Crystal	Symmetry	System	Theory	Remark	Result
Mg2Zn3SSe4	Cm, #8	-	DFT (LDA)	-	calculated VBM–CBM gap 1.6 eV
intermetallic Sr8MgIn2	Immm, #71	-	DFT (r2SCAN)	-	heat of formation -0.2 eV atom⁻¹
intermetallic Ta5Mo2	I4/mmm, #139	(100)-oriented surface, 4.8 Å thin film	DFT (r2SCAN)	doubtful	density of states within about 0.2 eV of the Fermi energy 0.965 states/eV per atom
intermetallic Ba3SrAg	Pm-3m, #221	-	DFT (r2SCAN)	-	density of states within about 0.4 eV of the Fermi energy 1.287 states/eV per atom
VWSi4 (vanadium tungsten silicide)	P4/mmm, #123	germanium at the silicon position (Ge_Si) (next to 5 Si, 1 V and 4 W), 1/16 substitution	optB88-vdW	-	density of states within about 0.4 eV of the Fermi energy 0.315 states/eV per atom
LaTi2Ga4	I4/mmm	-	DFT (PBEsol)	-	lowest zone-center optical phonon frequency (negative if imaginary) 102.8 cm⁻¹
intermetallic Fe7Ga3	C2/m, #12	(100)-oriented surface, 12.7 Å thin film	DFT (r2SCAN)	-	total magnetic moment per atom 1.7 Bohr magnetons per atom
Mo2RuTe4 (molybdenum ruthenium telluride)	P-1, #2	(010)-oriented surface, 13.9 Å thin film	HSEsol	-	calculated direct band gap 0.711 eV